Computed values

r2SCAN with HSE06 band edges gives the Pb(Bi) defect in Ga5Bi3O12 (Ia-3d) a transition level above valence band (+1/0) of 1.19 eV, a transition level below conduction band (+1/0) of 3.22 eV, a transition level above valence band (0/-1) of 1.21 eV and a transition level below conduction band (0/-1) of 3.20 eV.